Within ωB97X-D3(BJ), gaseous W(CO)3(PH3) (name: tricarbonyl(phosphine)tungsten) is found to have a ZPE of 1.449 eV.
Within ωB97X-D3(BJ), gaseous i-C4H10 (name: isobutane) is found to have a ZPE of 3.603 eV.
Within ωB97X-D3(BJ), gaseous VH2⁺ (quintet, rearranged, cation of: vanadium dihydride) is found to have a ZPE of 0.393 eV.
Within ωB97X-D3(BJ), gaseous Zn(OH)(Me-amd)⁺ (doublet, cation of: (N,N'-dimethylacetamidinato)(hydroxo)zinc) is found to have a ZPE of 3.894 eV.